When monoclinic ZrV2O6 in Cm, #8 is calculated with r2SCAN+U, the shear elastic modulus is 75.4 GPa, the Young's modulus (Y) is 196 GPa, the lateral contraction ratio ν is 0.30, the theoretical density is 4.72 g/cc, the bulk modulus B is 160 GPa and the A^U is 0.80.
When Er4NiGa12 in Im-3m is calculated with r²SCAN, the shear elastic modulus is 60.0 GPa, the Young's modulus (Y) is 147 GPa, the lateral contraction ratio ν is 0.23, the theoretical density is 8.60 g/cc, the bulk modulus B is 89.1 GPa and the A^U is 0.01.
We ran r²SCAN on Sr2Zn2Al in Immm and found that its shear elastic modulus is 20.9 GPa, its Young's modulus (Y) is 51.9 GPa, its lateral contraction ratio ν is 0.24, its theoretical density is 4.18 g/cc, its bulk modulus B is 30.7 GPa and its A^U is 2.5.
When tetragonal V2Ir9Zn in P4/mmm, #123 is calculated with r²SCAN, the shear elastic modulus is 171 GPa, the Young's modulus (Y) is 436 GPa, the lateral contraction ratio ν is 0.28, the theoretical density is 18.9 g/cc, the bulk modulus B is 323 GPa and the A^U is 0.40.
We ran r²SCAN on cubic HfTaFe2 in Fm-3m, #225 and found that its shear elastic modulus is 74.5 GPa, its Young's modulus (Y) is 197 GPa, its lateral contraction ratio ν is 0.32, its theoretical density is 13.1 g/cc, its bulk modulus B is 185 GPa and its A^U is 0.44.
We ran r²SCAN on tetragonal WPt5Cu4 in P4/mmm, #123 and found that its shear elastic modulus is 81.5 GPa, its Young's modulus (Y) is 218 GPa, its lateral contraction ratio ν is 0.34, its theoretical density is 17 g/cc, its bulk modulus B is 225 GPa and its A^U is 1.0.
When orthorhombic PN2H in P212121, #19 is calculated with r²SCAN, the shear elastic modulus is 62.1 GPa, the Young's modulus (Y) is 143 GPa, the lateral contraction ratio ν is 0.15, the theoretical density is 2.57 g/cc, the bulk modulus B is 61.8 GPa and the A^U is 1.3.
We ran r²SCAN on hexagonal Mo4ZnAlC2 in P-6m2, #187 and found that its shear elastic modulus is 119 GPa, its Young's modulus (Y) is 299 GPa, its lateral contraction ratio ν is 0.25, its theoretical density is 7.86 g/cc, its bulk modulus B is 201 GPa and its A^U is 0.26.